Within DFT-r2SCAN, Sn2CdZnAs3Sb [P1] is found to have an enthalpy of mixing ΔH_mix from the C2 end members Cd2Sn2As3Sb and Zn2Sn2As3Sb of 5.821 meV atom⁻¹.